Calculated properties

r2SCAN gives famatinite-type Cu$_{3}$AsSe$_{4}$ a NN Cu–Se separation of 2.38 Å and a NN As–Se separation of 2.45 Å.

r2SCAN gives the (101) surface of CaIn [I4/mmm] (ending in Ca over Ca and 2 In) an azimuthally averaged tensile surface stress of 0.5 N/m.

DD-RSH-CAM predicts that Sb on Te's site in Ca3TeO6 [P21/c] (remark: further charges may be stable) has a (+1/0) level relative to the valence band maximum of 2.01 eV, a donor ionization energy (+1/0) of 5.27 eV, an acceptor ionization energy (0/-1) of 2.16 eV and a (0/-1) level's depth below the conduction band minimum of 5.12 eV.

r2SCAN predicts that Si on the Ga site next to Sn on the In site (SiGa–SnIn) in monoclinic InGaZnO$_{4}$ [P2/m] (an ordered alloy) has an E$_{rel}$ (lowest found at r = 4.9 Å, q = +2, zero at the nearest pair) of -0.10 eV and an E$_{rel}$ (lowest found at r = 4.91 Å, q = +2, zero at the nearest pair) of -0.08 eV.

r2SCAN+rVV10 with HSE06 band edges predicts that Ge vacancy in ZrGeTe4 [Cmc21] has an unpaired electron number in the q = 0 state of 0.00, an unpaired electron number in the q = -1 state of 1 and an unpaired electron number in the q = -2 state of 0.00.

r2SCAN gives rhombohedral CdGa$_{4}$As$_{4}$S(01$\bar{1}$20) surface [R3m] (terminated by S over CdGa$_{4}$As$_{4}$, from the bulk band edges) a conduction band minimum below the vacuum level of 4.35 eV.

r2SCAN+rVV10 with HSE06 band edges predicts that Al on As's site in As2Se3 [Pnma] (site 4c at 0.37 0.25 0.96, in the growth that favours it most) (remark: further charges may be stable; The perfect crystal gains by a distortion that a defect or a carrier set off in another calculation, so it is probably unstable at 0 K, and these numbers are for the undistorted form) has a formation energy with the Fermi level at midgap of 0.48 eV.

r2SCAN+rVV10 with HSE06 band edges gives Eu on the Cd site (EuCd) in stannite Cu$_{2}$CdSiTe$_{4}$ (in the growth that favours it most) a formation energy with the Fermi level at midgap of 1.26 eV.

r2SCAN gives a neutral vacancy on the La sublattice (VLa) in tetragonal La$_{2}$MoO$_{6}$ [I4$_{1}$/acd] (La-rich) an E$_{f}$ (unrelaxed) of 15.55 eV and a change in total magnetic moment of 1 Bohr magnetons.

HSE06 predicts that a Ti self-interstitial (Ti$_{\mathrm{i}}$) in monoclinic BaTi$_{5}$O$_{11}$ [P2$_{1}$/c] has a zero-phonon line for hole capture in charge state +3 of 3.25 eV, a reorganization energy for hole capture by the q = +3 defect of 1.12 eV, a mean phonon energy of the q → q + 1 hole-capture transition with q = +3 of 80 meV, a Huang–Rhys factor S (lower bound, hole capture, q = +3) of 14.0, a classical hole capture barrier (q = +3) of 1.01 eV and a luminescence band maximum for radiative capture of a hole by the defect with charge +3 of 2.13 eV.

HSE06 gives orthorhombic RbEr$_{2}$Cu$_{3}$S$_{5}$(001) surface [Cmcm] (terminated by S over Er, from the bulk band edges) (remark: 4f levels left out) an ionization potential of 4.89 eV.

r2SCAN gives cubic ZrHg$_{3}$(110) surface [Pm$\bar{3}$m] (terminated by a half layer of Hg over ZrHg) a specific surface energy of 0.99 J/m².